HfTi2NbO8 in Cmmm, on the lattice of HfTi2VO8 / GGA-PBEsol / mean nearest-neighbour distance 1.954 Å / average distance from the Nb site to its 6 nearest neighbors 1.976 Å
WS2, sheet / GGA-PBEsol / mean nearest-neighbour distance 2.408 Å / thickness t measured between outermost atomic centres 3.481 Å / lattice parameter a 3.151 Å / unit-cell edge length b 5.658 Å / average distance from the S site to its 3 nearest neighbors 2.432 Å